r2SCAN gives the Mo_Cr⁰ defect in Mo₂CrMn₃ in No. 166 (24-atom cell) a density of electronic states g(E) within roughly 0.4 eV on either side of the Fermi level of 1.226 states/eV per atom.
BLYP predicts that ScCu₅Ga₆Si in No. 1 (far pair) has a density of electronic states g(E) within roughly 0.4 eV on either side of the Fermi level of 0.276 states/eV per atom.
PBEsol predicts that the V_Pt⁰ defect in Rh₃PtGa₂ in No. 10 (24-atom cell) has a density of electronic states g(E) within roughly 0.4 eV on either side of the Fermi level of 0.754 states/eV per atom.
HSE06 predicts that Ga substituting for B in TiB in Pnma (6.25% Ga) has a density of electronic states g(E) within roughly 0.4 eV on either side of the Fermi level of 0.352 states/eV per atom.
HSE06+D3(BJ) predicts that the W_Ta defect (site 1 of 2) in 4Hc-tantalum diselenide (1 in 12) has a density of electronic states g(E) within roughly 0.4 eV on either side of the Fermi level of 0.528 states/eV per atom.
r2SCAN predicts that Si3CGe2 in P3m1 has a density of electronic states g(E) within roughly 0.4 eV on either side of the Fermi level of 0.100 states/eV per atom.
HSE06 predicts that the V_C⁰ defect (next to 6 Hf) in ordered Hf₀.₇₅Zr₀.₂₅C in No. 221 (64-atom cell) (remark: doubtful: the k-mesh, or the interpolation on it, may be too coarse) has a density of electronic states g(E) within roughly 0.4 eV on either side of the Fermi level of 0.099 states/eV per atom.
optPBE-vdW gives Mg₃Pt₁₂Ge in No. 123 a density of electronic states g(E) within roughly 0.4 eV on either side of the Fermi level of 0.700 states/eV per atom.